DFT results

AlC2Nb4Si (space group P-6m2) by r2SCAN => heat of formation -0.63 eV atom⁻¹
ZrSnPtSe3Te3 (space group Cm) by rVV10 => heat of formation -0.47 eV atom⁻¹
Ag2SnSTe2 (space group Cmc21) by PET-OMat-S (machine-learned potential) => heat of formation -0.17 eV atom⁻¹
CdHgO3Zn (space group C2/m) by HSE06 => heat of formation -0.87 eV atom⁻¹
Nb2Ru5Ti3 (space group P4/mmm) by r²SCAN+SOC (remark: doubtful: it includes the strain energy of another functional's geometry) => heat of formation -0.61 eV atom⁻¹
PdS2V (space group P-6m2) by r2SCAN => heat of formation -0.84 eV atom⁻¹
chalcopyrite CuInSe2 (space group I-42d) by HSE06 => heat of formation -0.60 eV atom⁻¹; vs expt.: formation enthalpy -200 kJ/mol
B4Ni (space group R-3m) by r2SCAN => heat of formation -0.03 eV atom⁻¹
Pb2SSeSn2Te2 (space group Pmm2) by r2SCAN => heat of formation -0.43 eV atom⁻¹
As5BiY6 (space group C2/m) by r²SCAN+SOC (remark: doubtful: it includes the strain energy of another functional's geometry) => heat of formation -1.70 eV atom⁻¹
Ge2InMgPd8Pt2 (space group I4/mmm) by r2SCAN => heat of formation -0.51 eV atom⁻¹
MnSn (space group P6/mmm) by PBEsol => heat of formation -0.04 eV atom⁻¹
Al3Cu7 (space group C2/m) by r2SCAN => heat of formation -0.20 eV atom⁻¹
GePtZr (space group Pnma) by MS-PBEl (remark: doubtful: it includes the strain energy of another functional's geometry) => heat of formation -1.11 eV atom⁻¹
GeAsSe (space group C2/m), sheet, 1 layer by r²SCAN+D3(BJ)-ATM => heat of formation -0.06 eV atom⁻¹
AlAs2GaInSb (space group P1) by PET-OMAD-S (machine-learned potential) => heat of formation -0.23 eV atom⁻¹
AgAl2AuSc2 (space group P3) by AM05 (remark: doubtful: it includes the strain energy of another functional's geometry) => heat of formation -0.58 eV atom⁻¹
CrMo2CN2 (space group P-6m2) by HSE06 (remark: doubtful: it includes the strain energy of another functional's geometry) => heat of formation -0.12 eV atom⁻¹
CaHf3N4 (space group P63/mmc) by HSE06 => heat of formation -1.70 eV atom⁻¹
Ni4P2Ti (space group P42/mnm) by PBEsol => heat of formation -0.78 eV atom⁻¹
In2Pd3Sb (space group Cmcm) by PET-OMat-S (machine-learned potential) => heat of formation -0.46 eV atom⁻¹
Nb4NiP (space group P4/mcc) by r2SCAN => heat of formation -0.50 eV atom⁻¹
barium antimonate (BaSb2O6) (space group P-31m) by r2SCAN => heat of formation -2.15 eV atom⁻¹
CdS2TeZn2 (space group P3m1) by HSE06 => heat of formation -0.74 eV atom⁻¹